First-principles data

hybrid DFT (HSE06) gives a Si$_\text{Al}$ center (4-fold site) in RuPtAl$_4$ (#166) (1 in every 16 substituted) a density of electronic states g(E) within roughly 0.4 eV on either side of the Fermi level of 0.334 states/eV per atom. PBEsol+DMFT predicts that Sc5Co4Sn (P4/mmm) has a maximum PM-phase persistent d-shell moment of 0.227 μB, a max. instantaneous d moment of 1.422 μB and a quasiparticle mass enhancement of 1.322. hybrid DFT (HSE06) predicts that Cu$_2$ZnGa$_2$Se$_2$S$_3$ (#8) (remark: doubtful: it includes the strain energy of another functional's geometry) has an alloy formation enthalpy from the Cm parent compounds Cu$_2$ZnGa$_2$S$_5$ and Cu$_2$ZnGa$_2$Se$_5$ of 7.685 meV per atom. DFT (PBEsol) gives a thin (100)-oriented layer of Sc$_2$Te (about 8 Å thick, with indium in place of the outermost scandium) an average nearest-neighbour interatomic distance of 2.908 Å, an out-of-plane distance between the outermost atoms of 5.438 Å and a shortest interatomic distance between a substituted site and the remainder of the film of 2.939 Å.